polar o-Hf₀.₅Zr₀.₅O₂ co-doped on the cation sublattice with Ba (3.12%) and W (3.12%), stress-free, one quasi-random Hf15Zr15BaWO64 cell, uniform polarization reversal with oxygen crossing the cation planes, through Pbcm by GGA-PBEsol (remark: not checked against measurements) -> switching barrier 134.8 meV per formula unit, energy of the reversed state relative to the start, with the dopants left in place 2.0 meV per formula unit, spontaneous polarization (half the charge switched along c) 67.4 μC/cm²
amorphous 2:1:3 indium-gallium-zinc oxide, Ga atom (bonded to 4 O; 3.58 Å from the defect) at an O vacancy holding two H (charge 0; as two H on metals; the missing O was bonded to 1 Ga and 3 Zn; nearest metals Zn at 1.9 Å, Zn at 2.0 Å, Zn at 2.5 Å, Ga at 3.2 Å and Zn at 3.3 Å) by r²SCAN (remark: not checked against measurements; a learned potential made the glass; with the core hole its sign may differ) -> initial-state Ga 1s binding-energy shift (relative to its element's mean in the defect-free film) -0.23 eV, initial-state Ga 1s binding-energy shift (relative to the same atom without the defect) -0.02 eV